Computed values

2×1-reconstructed clean Ge(001), reaction InCl3(g) → InCl2* + Cl* (dissociative adsorption; the two halves go to neighbouring atoms of two dimers in one row) at whichever two nearby dimer atoms give the lowest path (bare Ge and bare Ge), 2.56 nm² supercell by r2SCAN+rVV10 (remark: the saddle may be that of another motion) => In-Ge distance at the transition state (a bond that the reaction forms) 2.61 Å, Cl-Ge distance at the transition state (a bond that the reaction forms) 2.22 Å, In-Cl distance at the transition state (a bond that the reaction breaks) 4.24 Å, lower bound on the transition state's imaginary frequency 17 cm-1